Calculations on monoclinic Br2 Ge1 I1 (C2/m) with GW (G0W0 from r2SCAN) yield a calculated minimum direct band gap of 4.911 eV.